Simulation summary

We ran PBEsol on Cu3Al3Se4S2 in Cm and found that its bulk modulus B0 is 72 GPa.

When Cr2Ta2C3 in C2/m, #12 is calculated with HSE06, the bulk modulus B0 is 277 GPa.

When BaPbHf2O6 in Imm2 is calculated with PET-OMAD-S (machine-learned potential) (remark: without LO-TO splitting), the maximum zone-center phonon frequency (no LO-TO splitting) is 797 cm-1.

We ran SG4 on In2B3As2Sb3 in R3m, #160 and found that its ΔHf is 0.3 eV atom⁻¹.